First-principles data

- Bi2RuFeO6 in #166: rSCAN (remark: doubtful: it includes the strain energy of another functional's geometry) formation energy per atom -1.21 eV/atom
- MgYCu4 in #216: PET-MAD-S 1.6 (machine-learned potential) bulk modulus B_0 87 GPa
- Rb2KAs in #194, (0001) biaxial strain, ε = +0.5%: DFT-HSE06 length of lattice vector a 5.936 Å, length of lattice vector c 10.87 Å, crystallographic density D_x 2.853 g/cm^3, average nearest-neighbor distance ⟨d_NN⟩ 3.517 Å, shortest Rb nearest-neighbour distance 3.608 Å, first-shell Rb bond distance (max.) 3.884 Å
- NiAgCu2 in #10, (100) biaxial strain, ε = +2%: HSE12s DOS within ~0.2 eV of E_F 0.270 states/eV per atom, average Fermi velocity 9.475 10⁵ m/s
- BaAu2F12 in #115: PET-MAD-S 1.6+D3(BJ) (machine-learned potential) softest optical mode frequency at q = 0 (negative if unstable) 46.83 cm⁻¹
- Sn3Si2GeN8 in #8, under 10 GPa pressure: WC calculated smallest direct gap 1.424 eV
- Ba2SrInO in #123: MACE-MPA-0 (machine-learned potential) softest optical mode frequency at q = 0 (negative if unstable) 46.72 cm⁻¹
- CdHfN2 in P3m1: vdW-DF-C09 formation energy per atom -1.17 eV/atom
- rock-salt AlP: DFT-r2SCAN bulk modulus B_0 111 GPa; vs experiment: AlP (F-43m): bulk modulus 95 GPa
- SiGa in #119: DFT-r2SCAN cell volume per atom 16.8 Å³/atom
- alpha-CF4 in #15: DSH calculated band gap 17.57 eV
- In5C3P in #186: DFT-HSE06 DOS within ~0.4 eV of E_F 0.037 states/eV per atom
- CsGa6 in #221: DFT-PBEsol ν_VRH 0.371, isotropic aggregate V_P 3.337 km/s, polycrystalline transverse sound velocity 1.511 km/s, θ_D^el 161.8 K
- CsNaMgPb in #40, uniaxial [001] strain of -1.5%: DFT-r2SCAN length of lattice vector a 6.727 Å, b-axis lattice constant 9.095 Å, length of lattice vector c 10.82 Å, crystallographic density D_x 3.887 g/cm^3, average nearest-neighbor distance ⟨d_NN⟩ 3.219 Å, shortest Pb nearest-neighbour distance 2.829 Å
- In4AlP4As in #160: MACE-MPA-0 (machine-learned potential) formation energy per atom -0.28 eV/atom
- WMg6 in Fm-3m: DFT-PBEsol softest optical mode frequency at q = 0 (negative if unstable) 42.46 cm⁻¹